First-principles data

the a-La0.5Y0.5O0.91N0.39/GaN insulator-semiconductor interface was studied in dielectric-dependent PBE0 (remark: a learned potential made the glass), where its calculated energy gap of the insulator equals 3.158 eV. the a-InPrO3/GaN insulator-semiconductor interface was studied in dielectric-dependent PBE0 (remark: a learned potential made the glass; 4f levels left out), where its calculated energy gap of the insulator equals 3.830 eV. Within dielectric-dependent PBE0, the a-Nb0.7Mg0.3O2.05/monolayer MoS2 insulator-semiconductor interface (remark: a learned potential made the glass; this method failed its lab check) is found to have a calculated energy gap of the insulator of 5.545 eV. Within dielectric-dependent PBE0, amorphous Mg1O0.86N0.1 on SiGe (remark: a learned potential made the glass; this method failed its lab check) is found to have a calculated energy gap of the insulator of 4.185 eV.